DFT results

Sn2Sr8Se3S in C2/m; r²SCAN; computed band gap 0.68 eV
RuGa2 in Fddd; r²SCAN; computed band gap 0.27 eV; vs experimental value: optical gap = 0.85 eV (300 K, direct)
Sn4V16O47Se in P1; r²SCAN; density 3.46 g/cm³; energy above competing phases 56 meV/atom; cohesive energy 5.56 eV/atom
BiAl8Zn8As7S8 in Cm; r2SCANh; computed least direct gap 0.97 eV; computed band gap with spin-orbit coupling 0.67 eV; density 4.14 g/cm³; energy above competing phases 49 meV/atom